With DFT-PBEsol, we obtain for Cd2Mg2STe3 (Pmm2) an orientationally averaged effective hole mass (harmonic average) of 0.302 m₀, a Hill shear modulus of 13.37 GPa, a VRH Young's modulus of 36.29 GPa, a Hill-averaged Poisson ratio of 0.357 and a v_L (polycrystal) of 3.606 km s⁻¹.

Calculations on NaBSiS4 (I-4) with DFT (r2SCAN) yield an orientationally averaged effective hole mass (harmonic average) of 0.722 m₀.

Calculations on Ag2GeMoN4 (I-4) with SOGGA (remark: doubtful: the gap is so narrow that the bands may be inverted) yield an orientationally averaged effective hole mass (harmonic average) of 1.031 m₀.

With r2SCAN+D3(BJ)+SOC, we obtain for ZnHgCd2Te3S (Pmm2) an orientationally averaged effective hole mass (harmonic average) of 0.129 m₀.

With DFT-PBEsol, we obtain for AgMgCsO2 (Cmme) an orientationally averaged effective hole mass (harmonic average) of 0.634 m₀.

With DFT (r2SCAN), we obtain for SrWS4 (I41/a) an orientationally averaged effective hole mass (harmonic average) of 1.471 m₀.

Calculations on GaVO4 (Cmcm) with AM05 yield an orientationally averaged effective hole mass (harmonic average) of 1.753 m₀.

With optB86b-vdW, we obtain for Pt2HfS4Se2 (P-3m1) an orientationally averaged effective hole mass (harmonic average) of 0.817 m₀.

With TASK, we obtain for Al2CuAsSe2 (I-4m2) an orientationally averaged effective hole mass (harmonic average) of 0.657 m₀.

With PBEsol+U, we obtain for CuCs4KO2Se (P4/mmm) (remark: doubtful) an orientationally averaged effective hole mass (harmonic average) of 1.697 m₀.

Calculations on InScK2Cl6 (R-3) with DFT (r2SCAN) (remark: doubtful) yield an orientationally averaged effective hole mass (harmonic average) of 1.166 m₀.

With r2SCAN+D3(BJ)-ATM+SOC, we obtain for Au4Rb4Se2TeS (Imm2) an orientationally averaged effective hole mass (harmonic average) of 0.770 m₀ and a ΔE_mix vs. Amm2 Rb2Au2SeTe and Amm2 Rb2Au2SeS of 1.608 meV/atom.

Calculations on Zn2BeMgO4 (I-42m) with DFT-PBEsol yield an orientationally averaged effective hole mass (harmonic average) of 0.832 m₀, a Hill shear modulus of 57.46 GPa, a VRH Young's modulus of 153.3 GPa, an elastic stiffness c11 of 204.7 GPa and an elastic stiffness c12 of 128.5 GPa.

With TASK, we obtain for half-Heusler CaLiP (F-43m) (remark: doubtful) an orientationally averaged effective hole mass (harmonic average) of 2.455 m₀.

Calculations on Sn2HgMgAs4 (I-4) with hybrid DFT (HSE06) yield an orientationally averaged effective hole mass (harmonic average) of 0.094 m₀ and a ΔE_mix vs. I-42d HgSnAs2 and I-42d MgSnAs2 of 0.770 meV/atom.

Calculations on Na3HF2 (Immm) with r2SCAN+D3(BJ) (remark: doubtful) yield an orientationally averaged effective hole mass (harmonic average) of 3.466 m₀.